Simulation summary

| compound | space group | case | theory | remark | result | experiment |
|---|---|---|---|---|---|---|
| SiO2 | Ama2 | - | HSE06+BSE | - | binding energy of the first direct exciton 1.347 eV; BSE refractive index at 589 nm 1.527 | SiO2 (phase not stated): refractive index = 1.55 (average index); SiO2 (α-quartz, P3121): exciton binding energy = 0.6 eV (single crystal, approximate, absorption edge minus first exciton peak) |
| Lu2MoO6 | I-42m | - | HSE06+BSE | doubtful | binding energy of the first direct exciton 1.351 eV; lowest bright exciton energy 4.423 eV; BSE refractive index at 589 nm 2.119 | - |
| CaN₂Cl₂ | C2/m | - | G0W0+BSE | doubtful: the result may have an error that comes from the set-up or the analysis | binding energy of the first direct exciton 3.905 eV | - |
| LiTlHfF₆ | P312 | - | HSE06+BSE | - | binding energy of the first direct exciton 1.467 eV; lowest bright exciton energy 5.510 eV; BSE refractive index at 589 nm 1.678 | - |
| GaAsO₄ (gallium arsenate) | I4̄ | - | HSE06+BSE | - | binding energy of the first direct exciton 1.490 eV; lowest bright exciton energy 4.316 eV; BSE refractive index at 589 nm 1.780 | - |
| MgS₂ | Pa3̄ | under biaxial strain of +2% in the (001) plane | G0W0+BSE | - | binding energy of the first direct exciton 0.646 eV; BSE refractive index at 589 nm 2.306 | - |
| Ca₂AsPS₆ | R3 | under biaxial strain of +1% in the (0001) plane | HSE06+BSE | - | binding energy of the first direct exciton 0.776 eV; BSE refractive index at 589 nm 2.358 | - |
| CsHF | C2/m | [100] axis strained uniaxially by +1.5% | HSE06+BSE | - | binding energy of the first direct exciton 1.327 eV; lowest bright exciton energy 6.000 eV; BSE refractive index at 589 nm 1.561 | - |